Calculated properties

formula, symmetry, system, theory, non-dissociative CO₂ adsorption energy with the RPBE functional [eV]
rhombohedral Mg₂Cu₃Ga, R-3m, (10-11) face, RPBE, -0.74
cubic ErPt₃, Pm-3m, (111) face, RPBE, -0.51
LiMgFeCr2VO8, C2/m, (001) surface, RPBE, -0.52
tetragonal EuNi₂As₂, P4/nmm, (100) face, RPBE, -0.64
Na2PdPtIn, Imm2, (100) surface, RPBE, -0.46